| compound | theory | result |
|---|---|---|
| Σ11(332) CSL boundary in W decorated with B in interstice 2, N in interstice 3 and P in place of the W atom with the most free volume | r²SCAN (CP2K, on a learned potential's structure, mesh ang: 28, transmission mesh ang: 130) | area-specific resistance (ASR) 1.696 fΩ m² |
| substitutional Al on Si site 3 (2 Ge and 2 Si neighbours) in plane 2 of the a-Ti0.50(Si,Ge)0.50/Si0.5Ge0.5 contact (wide sample 6) | DFT (r2SCAN) | dopant-induced volume change 1.30 Å³; residual energy E_res after removing the dopant 0.00095 eV; absolute residual volume change after dopant removal 0.23 Å³ |
| O2/Os(0001) with 3/8 ML coadsorbed oxygen (distant from the pair) | BEEF-vdW (Quantum ESPRESSO, free layers: 2, k points: 12, layers: 4, spin orbit: False) | O2 dissociation barrier 0.00 eV; O2 adsorption energy (dissociative) -3.81 eV; surface work function φ prior to O2 adsorption 5.85 eV |
| arsenic impurity occupying silicon site 1 in plane 2, surrounded by 4 Si, at an amorphous Ti0.50Si0.50 contact on silicon (sample 1) | r²SCAN (VASP, relaxed, cutoff ev: 450, datasets: semicore) | segregation energy relative to the bulk -0.65 eV; change in electron Schottky barrier height -0.095 eV; dopant-induced volume change 3.72 Å³ |
| Cu Σ5(100) twist GB with interstitial O (site 2) and substitutional S (compressed site) | LDA (CP2K, on a learned potential's structure) | area-specific resistance (ASR) 1.065 fΩ m² |
| Ga_Ge in the amorphous layer of the a-Ti0.50(Si,Ge)0.50/Si0.5Ge0.5 contact (sample 13, site 1, neighbors: 5 Ti + 1 Ge) | r²SCAN (VASP, unrelaxed, k points: 2) | segregation energy relative to the bulk -0.55 eV; change in electron Schottky barrier height -0.002 eV |
| Se for Si in the film (site 1, with 2 Ti and 2 Si as neighbours) at a contact of amorphous Ti0.50Si0.50 on Si, wide sample 9 | DFT (r2SCAN) | dopant-induced volume change 2.26 Å³; residual energy E_res after removing the dopant 0.0010 eV; absolute residual volume change after dopant removal 0.83 Å³ |
| B for Ge in plane 1 (site 3, with 3 Ti, 1 Ge and 1 Si as neighbours) at a contact of amorphous Ti0.50(Si,Ge)0.50 on Si0.5Ge0.5, sample 13 | DFT (r2SCAN) | dopant-induced volume change -6.20 Å³; residual energy E_res after removing the dopant 0.00064 eV; absolute residual volume change after dopant removal 0.14 Å³ |